Within HSE12s, LiPdP (F-43m) is found to have a bulk modulus of 100 GPa. Measurements on CaMoO4 (I41/a) find a bulk modulus of 83 GPa. CaMoO4 (I41/amd) was studied in r2SCAN, where its bulk modulus equals 80 GPa. Within PET-MAD-S 1.6 (machine-learned potential), tetragonal ordered TiTa0.5Nb0.5C2 (No. 99) is found to have a bulk modulus of 247 GPa. Sc3FeO (Pm-3m) was studied in PBEsol, where its bulk modulus equals 107 GPa.